DFT results

TbCo₉Si₄ [I4/mcm] by DFT (r2SCAN) => total mag. moment w/o 4f contribution 10.05 μB per formula unit, magnetization excluding 4f moments 0.69 T, degree of spin polarisation at the Fermi energy in per cent (4f moments omitted) 58
K₂PmPuTe₄ [P2/m] by r2SCAN+rVV10 => total mag. moment w/o 4f contribution 0.00 μB per formula unit
Dy₅Tl₃ [P6₃/mcm] by DFT (r2SCAN) => total mag. moment w/o 4f contribution 0.00 μB per formula unit
Ba3Ho2OsO9 [P-3m1] by DFT (r2SCAN) (remark: 4f levels left out) => total mag. moment w/o 4f contribution 2 μB per formula unit, magnetization excluding 4f moments 0.10 T, degree of spin polarisation at the Fermi energy in per cent (4f moments omitted) 100
TmNi₄Au [F4̄3m] by DFT (r2SCAN) => total mag. moment w/o 4f contribution 1.32 μB per formula unit, magnetization excluding 4f moments 0.19 T, degree of spin polarisation at the Fermi energy in per cent (4f moments omitted) -67
Tm₃Mn₃Ga₂Si [P6̄2m] by DFT (r2SCAN) => total mag. moment w/o 4f contribution 0.00 μB per formula unit
pyrochlore Sm₂Tc₂O₇ by DFT (r2SCAN) => total mag. moment w/o 4f contribution 0.00 μB per formula unit
TbCrTeO₆ [P3̄1c] by r2SCAN+U => total mag. moment w/o 4f contribution 0.00 μB per formula unit
Sm₅Ga₃ [I4/mcm] by DFT (r2SCAN) => total mag. moment w/o 4f contribution 1.07 μB per formula unit, magnetization excluding 4f moments 0.058 T, degree of spin polarisation at the Fermi energy in per cent (4f moments omitted) 5
Tb₂Cu(SO₄)₂(TeO₃)₂ [P1̄] by DFT (r2SCAN) => total mag. moment w/o 4f contribution 0.00 μB per formula unit
NdUBr6 [Amm2] by r2SCAN+rVV10 => total mag. moment w/o 4f contribution 3 μB per formula unit, magnetization excluding 4f moments 0.15 T
Sm₅V₂O₁₂ [C2/m] by r2SCAN+U => total mag. moment w/o 4f contribution 0.00 μB per formula unit
TbMnGe [Pnma] by DFT (r2SCAN) => total mag. moment w/o 4f contribution 0.00 μB per formula unit
orthorhombic perovskite TbFeO₃ by r2SCAN+U => total mag. moment w/o 4f contribution 0.00 μB per formula unit
TmMnGe [Pnma] by DFT (r2SCAN) => total mag. moment w/o 4f contribution 0.00 μB per formula unit
TmCrO₄ [I4₁22] by r2SCAN+U => total mag. moment w/o 4f contribution 1 μB per formula unit, magnetization excluding 4f moments 0.15 T
LiPm2IrO6 [P21/c] by DFT (r2SCAN) => total mag. moment w/o 4f contribution 0.00 μB per formula unit
SmMnTeO₆ [Cc] by r2SCAN+U => total mag. moment w/o 4f contribution 4 μB per formula unit, magnetization excluding 4f moments 0.40 T
Tb₂Fe₃Si₅ [P4/mnc] by DFT (r2SCAN) => total mag. moment w/o 4f contribution 0.00 μB per formula unit
TmFe₄Ge₂ [P4₂/mnm] by DFT (r2SCAN) => total mag. moment w/o 4f contribution 9.82 μB per formula unit, magnetization excluding 4f moments 1.10 T, degree of spin polarisation at the Fermi energy in per cent (4f moments omitted) -33
Sr₃NdTi₄O₁₂ [Pm] by r2SCAN+U => total mag. moment w/o 4f contribution 1 μB per formula unit, magnetization excluding 4f moments 0.049 T, degree of spin polarisation at the Fermi energy in per cent (4f moments omitted) 91
SmMn₆Sn₆ [P6/mmm] by DFT (r2SCAN) => total mag. moment w/o 4f contribution 21.20 μB per formula unit, magnetization excluding 4f moments 0.95 T, degree of spin polarisation at the Fermi energy in per cent (4f moments omitted) -25
CsCl-type TbCd by DFT (r2SCAN) => total mag. moment w/o 4f contribution 0.11 μB per formula unit, magnetization excluding 4f moments 0.023 T, degree of spin polarisation at the Fermi energy in per cent (4f moments omitted) 18
Pr₅Fe₂O₁₂ [C2/m] by r2SCAN+U (remark: 4f levels left out) => total mag. moment w/o 4f contribution 7 μB per formula unit, magnetization excluding 4f moments 0.30 T, degree of spin polarisation at the Fermi energy in per cent (4f moments omitted) 100
TbCo₂In [Pmma] by DFT (r2SCAN) => total mag. moment w/o 4f contribution 0.00 μB per formula unit
BaDyCo₄O₇ [Cmc2₁] by r2SCAN+U => total mag. moment w/o 4f contribution 0.00 μB per formula unit
Nd₃FeGaS₇ [P6₃] by DFT (r2SCAN) => total mag. moment w/o 4f contribution 0.00 μB per formula unit
HoCr6Ge6 [Amm2] by DFT (r2SCAN) => total mag. moment w/o 4f contribution 0.00 μB per formula unit
Pr₂CoTiO₆ [P2₁/c] by r2SCAN+U => total mag. moment w/o 4f contribution 0.00 μB per formula unit
Ba5Sm8Mn4O21 [I4/m] by r2SCAN+U => total mag. moment w/o 4f contribution 0.00 μB per formula unit
PrMoO₄ [C2/c] by r2SCAN+U => total mag. moment w/o 4f contribution 0.00 μB per formula unit
Tb₂CuB₈O₁₆ [P2₁/c] by DFT (r2SCAN) => total mag. moment w/o 4f contribution 1 μB per formula unit, magnetization excluding 4f moments 0.044 T